Computed values

At the r²SCAN+rVV10 level, the reaction Hf(NMe2)4 → C8H23HfN4* + H* (by C-H scission; Hf(NMe2)4 = tetrakis(dimethylamido)hafnium) at a full inhibitor layer of 1-hexene (bound by BuCHCH2 → C6H11* + ½ H2; 4.4 per nm²), less one molecule per cell, on bare Ru(0001) (1.57 nm² cell) shows a TS bond length of the reacting C–H pair of 1.62 Å, a TS bond length of the reacting H–Ru pair of 1.72 Å and a TS bond length of the reacting C–Ru pair of 2.36 Å. At the r²SCAN+rVV10 level, the reaction Hf(NMe2)4 → C8H23HfN4* + H* (by C-H scission; Hf(NMe2)4 = tetrakis(dimethylamido)hafnium) at a full inhibitor layer of imidazole (bound by imidazole → C3H3N2* + ½ H2; 6.1 per nm²), less one molecule per cell, on W(110) (clean surface) (1.48 nm² cell) (remark: the inhibitors move aside, over an unknown barrier) shows a TS bond length of the reacting C–H pair of 1.61 Å, a TS bond length of the reacting H–W pair of 2.07 Å and a TS bond length of the reacting C–W pair of 2.58 Å.